Computed values

## AuIn2 in I4/mcm
optB88-vdW results
mean density of states in a window of roughly ±0.2 eV centred on EF: 0.385 states/eV per atom

## AgSnSb in F-43m, cubic
vdW-DF-cx results
polycrystalline shear modulus in the Voigt-Reuss-Hill approximation: 6.57 GPa
aggregate Young's modulus Y (VRH): 19.02 GPa
elastic stiffness constant C11: 83.28 GPa
elastic stiffness constant C12: 48.49 GPa
elastic stiffness constant C44: 2.95 GPa
Voigt-Reuss-Hill Poisson ratio ν_VRH: 0.447

## Ga2AlN2P in P3m1, trigonal
r²SCAN results
formation energy per atom: -0.59 eV atom⁻¹

## Cs2TcF6 in P-3m1, trigonal, shear strain of +2.25% between the [1-100] and [0001] directions
r²SCAN results
remark: doubtful: the average over energy may be far from the value at the Fermi level itself, and can even change the other way
mean density of states in a window of roughly ±0.2 eV centred on EF: 1.828 states/eV per atom

## Ti6TlInN2 in P4/mmm, tetragonal
PBEsol results
theoretical band gap Eg: 0.00 eV

## Cd5BeS3Se3 in P3m1, trigonal
SevenNet-l3i5 (machine-learned potential) results
formation energy per atom: -0.59 eV atom⁻¹

## W2In2C in P6_3/mmc, hexagonal
PET-OMat-S (machine-learned potential) results
elastic stiffness constant C11: 210.6 GPa
elastic stiffness constant C12: 90.84 GPa
elastic stiffness constant C13: 82.45 GPa
elastic stiffness constant C33: 300.6 GPa
elastic stiffness constant C44: -76.20 GPa

## Ca2WInO6 in Fm-3m, cubic, P = 4 GPa
r²SCAN results
remark: doubtful: the average over energy may be far from the value at the Fermi level itself, and can even change the other way
mean density of states in a window of roughly ±0.2 eV centred on EF: 0.719 states/eV per atom